DFT results

compound & symmetry & case & method & substitution energy [eV] \\
\hline
Ca2LaNbO6 & R3 & P substituting for O (next to 2 Ca, 1 La and 1 Nb), 1 in 18 & r2SCAN & 6.30 \\